First-principles data

Crystal; Space group; System; Theory; Remark; Result
popovite (As₂Cu₅O₁₀); -; temperature: 300; Boltzmann equation in PET-OMat, on a structure that the potential relaxed and DFT didn't; without scattering by spins; "orientationally averaged κ_ph at T = 300 K from the BTE with MLIP force constants 2.67 W/mK; lattice contribution to the thermal conductivity at 300 K, maximum over all directions (Boltzmann transport, machine-learnt potential) 4.15 W/mK; lattice thermal conductivity along the least conductive direction at 300 K (BTE, machine-learned potential) 1.23 W/mK; max-to-min anisotropy ratio of the phonon thermal conductivity at 300 K from BTE calculations with a machine-learned force field 3.38; MLIP-BTE average κ_lat at 300 K with no isotope scattering 2.67 W/mK; κ_L along a at 300 K (MLIP, BTE) 3.43 W/mK"
B₂C₂Ca; I4/mcm; temperature: 300; Boltzmann equation in PET-MAD, on a structure that the potential relaxed and DFT didn't; -; "orientationally averaged κ_ph at T = 300 K from the BTE with MLIP force constants 29.76 W/mK; lattice contribution to the thermal conductivity at 300 K, maximum over all directions (Boltzmann transport, machine-learnt potential) 37.34 W/mK; lattice thermal conductivity along the least conductive direction at 300 K (BTE, machine-learned potential) 14.62 W/mK; max-to-min anisotropy ratio of the phonon thermal conductivity at 300 K from BTE calculations with a machine-learned force field 2.55; MLIP-BTE average κ_lat at 300 K with no isotope scattering 33.65 W/mK; average phonon broadening relative to mode frequency at 300 K from the BTE with a machine-learning force field 0.60 %"